Relaxed structures from a DFT study of S on As's site at the Al core of the 30° Shockley partial in AlAs (F-43m)

They can include metastable forms and reference structures, such as a clean host or a free molecule. Learned potentials proposed many of the starting structures, and made any amorphous part.

The defect in the dipole's cell (Al288As287S, charge +1), relaxed in r2SCAN:
576
Lattice="21.4726 -19.6914 0.9582 20.3661 19.6914 -0.876 0 0 16.0645" pbc="T T T"
As 12.513 9.422 -0.377
Al 14.85 10.233 -0.254
Al 28.772 10.219 -0.311
As 17.219 6.143 -0.206
As 24.204 6.13 -0.168
Al 26.516 6.947 -0.229
Al 19.544 6.953 -0.174
As 19.515 9.41 -0.187
As 26.469 9.399 -0.231
Al 21.833 10.224 -0.183
As 14.876 12.697 -0.228
Al 17.21 13.51 -0.154
Al 24.147 13.499 -0.177
Al 24.256 3.672 -0.122
As 21.835 12.682 -0.146
As 17.276 15.971 -0.064
As 24.172 15.957 -0.099
Al 15.239 0.418 0.038
Al 22.068 0.399 0.027
Al 19.609 16.805 -0.041
As 12.994 -0.46 0.126
Al 26.907 -2.866 0.222
Al 13.017 -2.923 0.28
As 29.341 -6.95 0.382
As 31.689 -3.595 0.369
Al 10.745 -6.307 0.463
Al 31.67 -6.082 0.473
As 10.78 -3.898 0.471
As 8.408 -7.03 0.601
Al 6.103 -2.902 0.711
Al 34.04 -2.812 0.827
As 6.151 -0.429 0.851
Al 3.911 0.444 0.958
As 41.28 -0.423 1.065
Al 38.98 0.409 1.13
As 34.2 -0.359 1.23
As 4.237 2.887 1.207
Al 6.596 3.688 1.272
As 6.654 6.149 1.373
Al 34.558 3.744 1.474
As 34.563 6.195 1.512
As 32.234 3.06 1.633
Al 9 6.938 1.553
Al 11.347 10.269 1.608
As 11.441 2.821 1.664
As 13.708 6.141 1.708
Al 29.958 7.005 1.656
As 29.954 9.436 1.698
As 9.598 -0.614 1.757
Al 13.764 3.683 1.783
Al 27.717 3.67 1.815
As 20.71 6.133 1.842
As 27.687 6.134 1.793
Al 23.025 6.949 1.83
Al 16.04 6.957 1.789
As 16.022 9.417 1.766
As 22.992 9.405 1.822
Al 18.35 10.23 1.819
Al 25.301 10.221 1.78
As 25.299 12.675 1.814
As 30.083 -0.423 1.916
As 18.458 2.862 1.891
As 25.418 2.856 1.892
Al 20.775 3.676 1.902
As 18.365 12.69 1.856
Al 20.687 13.51 1.873
Al 23.059 16.804 1.936
As 23.256 -0.422 2.037
Al 25.562 0.398 2.002
As 20.741 15.97 1.96
As 16.305 -0.415 2.101
Al 11.787 0.407 2.054
Al 18.608 0.409 2.053
As 18.761 -16.818 2.208
Al 21.077 -15.987 2.17
As 21.14 -13.526 2.247
As 21.08 -3.692 2.18
Al 16.439 -2.871 2.21
Al 23.398 -2.877 2.183
Al 16.524 -12.684 2.315
Al 23.466 -12.707 2.255
As 16.528 -10.233 2.331
As 23.491 -10.246 2.282
Al 18.847 -9.42 2.286
Al 25.819 -9.43 2.325
As 18.821 -6.964 2.268
As 25.812 -6.969 2.296
Al 14.184 -6.164 2.349
Al 21.141 -6.148 2.25
As 14.14 -3.707 2.308
As 28.099 -3.685 2.271
Al 30.422 -2.83 2.307
Al 32.204 0.69 2.305
Al 28.141 -6.146 2.366
Al 9.565 -3.015 2.397
As 30.496 -10.275 2.468
Al 11.901 -9.442 2.452
As 11.881 -7.001 2.497
As 32.84 -6.942 2.513
Al 7.238 -6.207 2.611
Al 35.183 -6.153 2.727
As 7.256 -3.758 2.669
Al 7.501 0.416 2.737
As 35.237 -3.688 2.815
Al 37.594 -2.886 2.91
As 2.843 -0.424 2.975
Al 0.551 0.419 3.034
As 37.818 -0.43 3.116
Al 35.518 0.371 3.216
As 7.819 2.825 3.266
As 35.669 2.856 3.443
Al 33.443 6.998 3.536
Al 10.188 3.594 3.606
As 10.182 6.078 3.591
As 12.513 9.419 3.64
Al 31.144 3.811 3.673
S 31.106 6.252 3.657
Al 12.512 6.943 3.693
Al 28.766 10.252 3.697
As 14.944 2.858 3.831
As 28.889 2.885 3.821
As 17.213 6.135 3.811
As 24.191 6.133 3.837
Al 19.539 6.95 3.844
Al 26.491 6.966 3.781
As 19.515 9.409 3.829
As 26.466 9.417 3.779
Al 14.847 10.238 3.762
Al 21.834 10.228 3.834
As 14.868 12.704 3.789
Al 24.161 13.51 3.839
As 21.947 2.856 3.918
Al 17.276 3.677 3.881
Al 24.253 3.674 3.892
As 21.846 12.688 3.869
Al 17.202 13.512 3.866
As 24.218 15.974 3.915
As 26.698 -0.409 4.045
Al 22.092 0.4 4.034
Al 29.006 0.384 3.964
As 17.259 15.972 3.961
Al 19.589 16.803 3.979
As 19.793 -0.422 4.053
Al 15.084 0.411 4.076
As 22.223 -16.811 4.172
Al 17.608 -15.996 4.23
Al 24.554 -15.982 4.181
As 17.604 -3.702 4.213
As 24.579 -3.692 4.213
Al 19.913 -2.877 4.179
Al 26.903 -2.863 4.247
As 12.746 -0.428 4.19
As 17.664 -13.53 4.3
As 24.625 -13.522 4.266
Al 19.984 -12.704 4.263
Al 26.96 -12.707 4.33
As 20.001 -10.243 4.291
As 26.996 -10.241 4.346
Al 22.324 -9.425 4.287
As 15.345 -6.987 4.342
As 22.308 -6.965 4.267
Al 17.659 -6.158 4.278
Al 24.634 -6.151 4.29
Al 12.958 -2.881 4.301
As 13.043 -10.267 4.44
Al 15.373 -9.441 4.351
As 29.345 -6.945 4.398
As 31.706 -3.585 4.381
Al 29.331 -9.423 4.451
Al 10.689 -6.145 4.489
Al 31.675 -6.077 4.487
As 10.646 -3.658 4.502
As 8.396 -6.993 4.608
Al 6.174 -2.9 4.723
Al 34.08 -2.843 4.829
As 6.437 -0.434 4.817
Al 4.095 0.413 4.944
Al 32.271 0.691 4.891
As 41.213 -0.424 5.095
Al 38.918 0.412 5.167
As 4.267 2.87 5.214
As 34.407 -0.426 5.259
Al 6.614 3.678 5.272
As 6.663 6.142 5.377
Al 34.583 3.746 5.476
As 34.564 6.197 5.527
Al 9.004 6.937 5.563
Al 11.347 10.27 5.623
As 11.396 2.791 5.705
As 32.278 3.04 5.654
As 13.695 6.123 5.728
Al 29.942 7.013 5.697
As 29.949 9.441 5.671
Al 13.74 3.657 5.809
Al 27.707 3.675 5.825
As 27.671 6.137 5.762
Al 16.031 6.947 5.805
Al 23.026 6.947 5.847
As 16.018 9.41 5.779
As 22.99 9.403 5.838
Al 18.348 10.226 5.834
Al 25.3 10.217 5.801
As 25.293 12.669 5.836
As 18.463 2.861 5.904
As 25.409 2.857 5.904
Al 20.78 3.676 5.917
As 20.711 6.132 5.857
As 18.366 12.686 5.868
Al 20.688 13.509 5.885
Al 23.064 16.809 5.938
As 30.28 -0.354 5.965
Al 18.623 0.408 6.036
Al 25.528 0.398 6.035
As 20.746 15.97 5.965
As 16.325 -0.422 6.053
As 23.231 -0.425 6.065
As 18.745 -16.816 6.226
Al 21.065 -15.985 6.188
As 21.076 -3.694 6.202
Al 16.44 -2.877 6.209
Al 23.393 -2.879 6.202
As 21.135 -13.524 6.264
Al 16.523 -12.682 6.313
Al 23.461 -12.699 6.272
As 23.492 -10.239 6.298
Al 18.847 -9.419 6.304
Al 25.822 -9.422 6.343
As 18.819 -6.964 6.29
As 25.821 -6.959 6.312
Al 21.138 -6.15 6.269
As 14.141 -3.715 6.285
As 28.126 -3.663 6.284
Al 30.455 -2.793 6.32
Al 11.657 0.392 6.272
As 16.528 -10.231 6.355
As 11.883 -7.008 6.442
Al 14.188 -6.17 6.351
Al 28.153 -6.13 6.381
As 30.497 -10.276 6.481
Al 11.901 -9.448 6.458
As 32.837 -6.942 6.529
Al 7.233 -6.218 6.642
Al 9.536 -3.011 6.635
As 7.232 -3.774 6.724
Al 35.179 -6.153 6.752
As 35.226 -3.689 6.855
Al 37.579 -2.879 6.938
As 2.871 -0.416 6.92
Al 0.572 0.42 7.002
Al 7.367 0.44 6.961
As 37.766 -0.419 7.174
As 9.54 -0.606 7.256
Al 35.466 0.431 7.305
As 7.78 2.86 7.304
As 35.663 2.892 7.476
Al 10.166 3.612 7.636
As 10.174 6.09 7.609
Al 33.432 7.016 7.566
Al 31.112 3.754 7.679
As 31.121 6.206 7.65
Al 12.508 6.946 7.71
As 12.513 9.421 7.655
Al 28.771 10.219 7.715
As 14.966 2.86 7.843
As 28.85 2.88 7.833
As 17.219 6.143 7.826
As 24.198 6.13 7.85
Al 26.508 6.948 7.801
As 19.514 9.41 7.846
As 26.467 9.4 7.793
Al 14.85 10.233 7.778
As 14.876 12.697 7.803
Al 29.023 0.427 7.918
As 21.946 2.855 7.937
Al 17.286 3.689 7.893
Al 24.255 3.672 7.913
Al 19.543 6.953 7.859
Al 21.833 10.224 7.851
As 21.835 12.682 7.887
Al 17.21 13.51 7.879
Al 24.147 13.499 7.857
As 24.171 15.957 7.933
As 26.724 -0.414 8.032
As 17.275 15.971 7.969
Al 19.608 16.806 7.992
As 19.759 -0.416 8.077
Al 15.239 0.418 8.069
Al 22.068 0.399 8.059
As 22.228 -16.811 8.179
Al 24.56 -15.985 8.184
As 17.59 -3.688 8.231
As 24.584 -3.692 8.226
Al 19.902 -2.871 8.197
As 12.994 -0.46 8.157
Al 17.609 -15.988 8.254
As 17.654 -13.524 8.312
As 24.627 -13.525 8.273
Al 19.977 -12.703 8.277
Al 26.964 -12.718 8.339
As 20.002 -10.243 8.307
Al 22.324 -9.426 8.304
As 22.311 -6.967 8.282
Al 24.636 -6.151 8.305
Al 17.654 -6.145 8.296
Al 13.017 -2.923 8.312
Al 26.907 -2.866 8.256
As 26.996 -10.25 8.36
Al 15.37 -9.417 8.373
As 15.339 -6.963 8.363
As 29.341 -6.951 8.414
As 31.693 -3.596 8.402
As 13.052 -10.226 8.463
Al 29.33 -9.428 8.466
Al 10.745 -6.308 8.499
Al 31.67 -6.083 8.505
As 10.78 -3.898 8.502
As 8.408 -7.03 8.617
Al 6.102 -2.902 8.745
Al 34.047 -2.82 8.859
As 6.151 -0.429 8.884
Al 3.911 0.443 8.991
As 41.278 -0.422 9.098
Al 38.978 0.41 9.162
As 4.236 2.886 9.24
As 34.211 -0.374 9.26
Al 6.596 3.688 9.305
As 6.652 6.148 9.406
Al 34.546 3.748 9.51
As 34.584 6.199 9.547
Al 8.999 6.937 9.586
Al 11.346 10.267 9.641
As 11.441 2.82 9.697
As 32.238 3.02 9.669
As 13.708 6.142 9.741
Al 29.949 7.011 9.688
As 29.943 9.452 9.707
As 9.598 -0.615 9.789
Al 13.764 3.683 9.816
As 27.666 6.139 9.801
Al 16.041 6.957 9.822
As 16.023 9.417 9.798
Al 25.308 10.217 9.814
As 25.302 12.671 9.845
As 18.458 2.863 9.923
As 25.418 2.855 9.925
Al 20.776 3.677 9.934
Al 27.717 3.677 9.863
As 20.714 6.133 9.872
Al 23.031 6.947 9.862
As 22.996 9.403 9.853
Al 18.351 10.23 9.853
As 18.365 12.69 9.889
Al 20.688 13.509 9.906
As 30.079 -0.432 9.951
Al 25.558 0.397 10.036
As 20.74 15.969 9.993
Al 23.059 16.803 9.97
As 16.305 -0.413 10.133
As 23.253 -0.423 10.069
Al 11.787 0.406 10.086
Al 18.609 0.41 10.085
As 18.757 -16.816 10.24
Al 21.074 -15.986 10.201
As 21.079 -3.692 10.212
Al 16.44 -2.869 10.242
Al 23.397 -2.878 10.215
As 21.135 -13.526 10.276
Al 16.528 -12.686 10.341
Al 23.462 -12.708 10.286
As 23.489 -10.247 10.314
Al 18.848 -9.419 10.318
As 18.823 -6.963 10.3
As 25.811 -6.972 10.328
Al 21.141 -6.148 10.282
As 14.141 -3.704 10.34
As 28.097 -3.691 10.303
Al 30.42 -2.836 10.339
Al 32.211 0.663 10.334
As 16.532 -10.233 10.365
Al 25.818 -9.432 10.357
Al 14.184 -6.161 10.384
Al 28.139 -6.15 10.398
Al 9.565 -3.016 10.429
As 30.495 -10.276 10.5
Al 11.896 -9.444 10.502
As 11.882 -7 10.53
As 32.839 -6.944 10.545
Al 7.243 -6.215 10.641
As 7.258 -3.763 10.698
Al 35.183 -6.158 10.76
As 35.24 -3.696 10.848
Al 7.501 0.415 10.771
Al 37.594 -2.886 10.943
As 2.842 -0.424 11.008
As 37.818 -0.43 11.148
Al 0.55 0.419 11.066
Al 35.518 0.371 11.249
As 7.819 2.824 11.298
As 35.664 2.856 11.477
Al 10.188 3.594 11.638
As 10.181 6.077 11.623
Al 33.431 7 11.573
Al 31.138 3.819 11.708
As 31.103 6.254 11.695
Al 12.511 6.943 11.726
As 12.513 9.419 11.672
Al 28.778 10.246 11.731
As 17.217 6.136 11.844
Al 26.502 6.958 11.814
As 26.474 9.413 11.812
Al 14.847 10.237 11.795
As 14.868 12.703 11.824
As 14.945 2.859 11.863
As 28.886 2.854 11.855
Al 17.277 3.678 11.913
Al 24.253 3.675 11.925
As 24.196 6.133 11.87
Al 19.545 6.949 11.877
As 19.519 9.408 11.861
Al 21.839 10.225 11.867
As 21.849 12.686 11.902
Al 17.202 13.511 11.899
Al 24.166 13.507 11.871
As 24.22 15.971 11.947
Al 28.988 0.374 11.995
As 21.947 2.857 11.951
As 17.258 15.972 11.994
Al 19.589 16.803 12.012
As 19.794 -0.419 12.085
As 26.686 -0.425 12.077
Al 15.085 0.412 12.108
Al 22.093 0.401 12.066
As 22.22 -16.81 12.204
Al 24.552 -15.983 12.213
As 17.608 -3.694 12.245
As 24.574 -3.699 12.245
Al 19.915 -2.874 12.212
As 12.747 -0.426 12.223
Al 17.601 -15.994 12.263
As 17.666 -13.529 12.333
As 24.622 -13.523 12.298
Al 19.982 -12.705 12.295
As 20.001 -10.244 12.323
Al 22.323 -9.427 12.319
As 22.306 -6.968 12.299
Al 24.631 -6.156 12.322
Al 17.665 -6.149 12.31
Al 12.958 -2.879 12.333
Al 26.896 -2.874 12.278
Al 26.957 -12.708 12.362
As 26.994 -10.243 12.378
Al 15.379 -9.423 12.384
As 15.356 -6.972 12.374
As 29.344 -6.948 12.43
As 31.706 -3.589 12.413
As 13.072 -10.251 12.474
Al 29.33 -9.424 12.483
Al 10.69 -6.144 12.521
Al 31.675 -6.079 12.519
As 10.646 -3.656 12.534
As 8.398 -6.996 12.64
Al 6.177 -2.906 12.755
As 6.438 -0.439 12.85
Al 34.084 -2.852 12.862
Al 32.28 0.663 12.923
Al 4.096 0.411 12.977
As 41.212 -0.423 13.128
Al 38.917 0.413 13.2
As 4.267 2.869 13.246
As 34.42 -0.441 13.293
Al 6.614 3.677 13.304
As 6.662 6.141 13.409
Al 34.569 3.754 13.508
As 34.593 6.203 13.56
Al 9.003 6.937 13.595
As 11.396 2.791 13.738
As 32.28 2.998 13.686
Al 29.945 7.02 13.723
As 29.941 9.459 13.729
Al 11.346 10.27 13.656
Al 13.741 3.658 13.842
Al 27.708 3.68 13.843
As 13.696 6.123 13.76
As 27.662 6.142 13.815
Al 16.032 6.947 13.837
As 16.019 9.41 13.812
Al 25.308 10.212 13.831
As 18.465 2.863 13.937
As 25.41 2.856 13.936
Al 20.781 3.677 13.949
As 20.718 6.133 13.892
Al 23.036 6.945 13.883
As 22.996 9.401 13.872
Al 18.349 10.225 13.866
As 18.367 12.686 13.9
As 25.297 12.665 13.87
Al 20.69 13.508 13.916
As 30.274 -0.366 13.991
As 20.747 15.969 13.997
Al 23.065 16.808 13.969
As 16.326 -0.419 14.086
As 23.23 -0.426 14.097
Al 18.624 0.41 14.069
Al 25.526 0.397 14.065
Al 21.063 -15.985 14.22
As 21.076 -3.693 14.235
Al 16.441 -2.874 14.241
Al 23.392 -2.88 14.234
As 18.743 -16.815 14.258
As 21.133 -13.524 14.298
Al 23.458 -12.7 14.306
As 23.49 -10.24 14.331
Al 18.849 -9.418 14.336
As 18.822 -6.962 14.322
As 25.819 -6.962 14.345
Al 21.14 -6.149 14.302
As 14.142 -3.711 14.317
As 28.122 -3.669 14.315
Al 30.45 -2.799 14.349
Al 11.657 0.392 14.305
Al 16.534 -12.683 14.355
As 16.534 -10.23 14.385
Al 25.821 -9.425 14.376
Al 14.188 -6.166 14.381
Al 28.15 -6.135 14.413
As 30.497 -10.276 14.513
Al 11.896 -9.448 14.475
As 11.885 -7.005 14.474
As 32.836 -6.942 14.562
Al 7.239 -6.226 14.678
Al 9.537 -3.012 14.667
Al 35.178 -6.154 14.788
As 7.235 -3.78 14.758
As 35.224 -3.69 14.893
Al 37.578 -2.878 14.971
As 2.871 -0.416 14.952
Al 0.573 0.419 15.034
Al 7.367 0.44 14.992
As 37.765 -0.418 15.209
As 9.54 -0.606 15.289
Al 35.465 0.433 15.337
As 7.78 2.859 15.335
As 35.664 2.894 15.503
As 10.173 6.09 15.641
Al 33.432 7.016 15.576
Al 10.165 3.612 15.668
Al 31.111 3.756 15.685
As 31.12 6.209 15.718
Al 12.508 6.946 15.742
Al 29.024 0.426 15.941
As 14.967 2.86 15.876
As 28.85 2.879 15.856
Al 17.287 3.689 15.925
As 21.947 2.855 15.97
As 19.759 -0.415 16.11
As 26.725 -0.415 16.063
As 22.229 -16.812 16.21
Al 24.561 -15.985 16.216
Al 19.902 -2.871 16.229
Al 17.61 -15.987 16.288
As 24.628 -13.525 16.305
Al 19.98 -12.703 16.317
As 20.003 -10.243 16.34
Al 22.325 -9.425 16.337
As 22.311 -6.966 16.315
Al 24.636 -6.151 16.338
Al 17.655 -6.145 16.327
As 17.591 -3.688 16.264
As 24.583 -3.692 16.259
As 17.659 -13.524 16.357
Al 26.965 -12.717 16.372
As 26.996 -10.25 16.393
Al 15.37 -9.417 16.397
As 15.34 -6.963 16.393
As 13.053 -10.226 16.485
Al 29.33 -9.428 16.498
